Simulation summary

* tetragonal iron gallium selenide (FeGa2Se4) (I-42m): DFT-PBE magnetization M 0.6 Bohr magnetons per atom
* Ge2TeSe, sheet: RPBE (remark: doubtful) electron affinity χ 3.4 eV